SrIn2As2 (space group No. 10) was studied in Boltzmann equation in r2SCAN, where its proportion of κL due to wave-like phonon tunnelling at 300 K (Boltzmann equation, r2SCAN) equals 5.63 %, its κph anisotropy ratio (max/min, 300 K, r2SCAN-BTE) equals 1.64, its r2SCAN BTE phonon thermal conductivity κph in the direction of poorest heat conduction at 300 K equals 2.22 W m⁻¹ K⁻¹, its average frequency-normalised phonon linewidth at 300 K (Boltzmann transport, r2SCAN) equals 1.23 % and its κl,avg (300 K, phonon BTE, r2SCAN) equals 2.86 W m⁻¹ K⁻¹.

Ga2SnTe (space group No. 122) was studied in Boltzmann equation in r2SCAN+rVV10, where its proportion of κL due to wave-like phonon tunnelling at 300 K (Boltzmann equation, r2SCAN) equals 1.59 %, its κph anisotropy ratio (max/min, 300 K, r2SCAN-BTE) equals 1.15, its r2SCAN BTE phonon thermal conductivity κph in the direction of poorest heat conduction at 300 K equals 8.45 W m⁻¹ K⁻¹, its average frequency-normalised phonon linewidth at 300 K (Boltzmann transport, r2SCAN) equals 1.20 % and its κl,avg (300 K, phonon BTE, r2SCAN) equals 9.29 W m⁻¹ K⁻¹.